Computed values

orthorhombic ZnSiN2(100) deposited on hexagonal AlN(10-10) by r2SCAN+rVV10 -> work of separation 4.77 J/m², shortest distance across 1.78 Å, interface dipole 0.767 eV
body-centered cubic Na(100) deposited on CsCl-type YAg(100), fit 4 by r2SCAN+rVV10 -> work of separation 1.22 J/m², shortest distance across 2.97 Å, contact potential -1.37 eV
P-3m1 Ba3MgNb2O9(0001) on P63mc ZnO(11-20) by r2SCAN+rVV10 -> work of separation 1.31 J/m², shortest distance across 1.98 Å, interface dipole -2.42 eV
P-3m1 HfS2(0001) on P63/mmc BN(0001) by r2SCAN+rVV10 -> work of separation 0.303 J/m², shortest distance across 3.34 Å, interface dipole 0.238 eV
tetragonal Ga2Te5(121) deposited on tetragonal CuInSe2(110), fit 2 by r2SCAN+rVV10 -> work of separation 0.381 J/m², shortest distance across 2.45 Å, interface dipole -0.0768 eV
hexagonal MoSe2(0001) deposited on cubic CsCl(100), fit 3 by r2SCAN+rVV10 -> work of separation 0.143 J/m², shortest distance across 3.71 Å, interface dipole 0.401 eV
orthorhombic AuSn4(010) deposited on P-AuBr(001) by r2SCAN+rVV10 (remark: this method failed a lab check: work of separation) -> work of separation 0.276 J/m²
anti-anatase-structured Mo2N(100)–Ag(111) interface by r2SCAN+rVV10 -> work of separation 2.27 J/m², work of adhesion (at most twice the metal's surface energy) 2.27 J/m², contact angle 33.3 degrees, spacing 2.46 Å
trigonal SiTe2(0001) deposited on rhombohedral AgInO2(01-12) by r2SCAN+rVV10 (remark: this method failed a lab check: work of separation) -> work of separation 0.509 J/m²
rhombohedral SnSb2Te4(0001) deposited on cubic SrTiO3(110) by r2SCAN+rVV10 -> work of separation 0.329 J/m², shortest distance across 3.19 Å, interface dipole -0.0732 eV
α-CaF2(111) deposited on rhombohedral Bi2Te2Se(0001) by r2SCAN+rVV10 -> work of separation 0.203 J/m², shortest distance across 3.25 Å, interface dipole -0.157 eV
cubic CaO(100) deposited on orthorhombic MgSiN2(100) by r2SCAN+rVV10 -> work of separation 1.53 J/m², shortest distance across 1.72 Å, interface dipole -2.65 eV
P21 HfZrO4(10-2) [ferroelectric hafnia (210)] on F-43m BN(110), fit 2 by r2SCAN+rVV10 -> work of separation 1.25 J/m², shortest distance across 1.47 Å, interface dipole -1.19 eV
Fm-3m Au(111) on P-31m CaSb2O6(11-20) by r2SCAN+rVV10 (remark: this method failed a lab check: work of separation) -> work of separation 1.14 J/m²
anti-ThCr2Si2-type Gd2BiO2(001) deposited on cubic ScAl3(100), fit 2 by r2SCAN+rVV10 -> work of separation 2.29 J/m², shortest distance across 3.08 Å, contact potential -0.356 eV
hexagonal Ta3AlC2(0001) deposited on tetragonal Rb2HgO2(001) by r2SCAN+rVV10 (remark: this method failed a lab check: work of separation) -> work of separation 0.338 J/m²
P2/c ScNbO4(110) on P21/c Mg3P2O8(011), fit 2 by r2SCAN+rVV10 -> work of separation 0.778 J/m², shortest distance across 1.96 Å, interface dipole -1.37 eV
P63/mmc Ti(0001) on Pmn21 Ag3AsS4(010) by r2SCAN+rVV10 (remark: this method failed a lab check: work of separation) -> work of separation 3.65 J/m²
Fm-3m TiN(100) on P63/m Ba4Ta2O9(0001) by r2SCAN+rVV10 (remark: this method failed a lab check: work of separation) -> work of separation 0.269 J/m²
tetragonal CuAl2(101) deposited on cubic TaN(100), fit 2 by r2SCAN+rVV10 -> work of separation 1.91 J/m², shortest distance across 1.99 Å, contact potential 1.68 eV
trigonal PtSe2(0001) deposited on rhombohedral NaInSe2(11-20) by r2SCAN+rVV10 (remark: this method failed a lab check: work of separation) -> work of separation 0.342 J/m²
rhombohedral NaHoS2(10-14) deposited on tetragonal CuInSe2(110) by r2SCAN+rVV10 -> work of separation 0.569 J/m², shortest distance across 2.31 Å, interface dipole -1.17 eV
monoclinic Nb2Se3(10-1) deposited on fcc Cu(110), fit 3 by r2SCAN+rVV10 -> work of separation 1.31 J/m², shortest distance across 2.33 Å, contact potential 0.375 eV
cubic V3Sb(100) deposited on cubic TiN(100) by r2SCAN+rVV10 -> work of separation 2.61 J/m², shortest distance across 1.95 Å, contact potential 0.566 eV
orthorhombic LaGaO3(100) deposited on sulvanite-type Cu3VSe4(110) by r2SCAN+rVV10 -> work of separation 0.936 J/m², shortest distance across 1.92 Å, interface dipole 0.0722 eV
cubic TiNiSn(110) deposited on cubic ZnAl2O4(110) by r2SCAN+rVV10 -> work of separation 2.20 J/m², shortest distance across 1.83 Å, interface dipole -0.428 eV
tetragonal NbPd3(001) deposited on tetragonal Zn3P2(001) by r2SCAN+rVV10 (remark: this method failed a lab check: work of separation) -> work of separation 2.78 J/m²
orthorhombic Si2N2O(110) deposited on polar orthorhombic ZrO2(100) by r2SCAN+rVV10 -> work of separation 2.68 J/m², shortest distance across 1.66 Å, interface dipole 0.663 eV
bct In(110) deposited on monoclinic Co2Al9(001) by r2SCAN+rVV10 -> work of separation 1.79 J/m², shortest distance across 2.53 Å, contact potential -0.224 eV
tetragonal Ti5Se4(110) deposited on fcc Cu(100) by r2SCAN+rVV10 -> work of separation 1.44 J/m², shortest distance across 2.51 Å, contact potential -0.901 eV
rhombohedral Bi4Se3(0001) deposited on monoclinic AlGa3N4(010) [wurtzite (11-20)] by r2SCAN+rVV10 (remark: this method failed a lab check: work of separation) -> work of separation 0.554 J/m²
bcc Cr(110) deposited on cubic GaAs(110) by r2SCAN+rVV10 (remark: this method failed a lab check: work of separation) -> work of separation 2.81 J/m²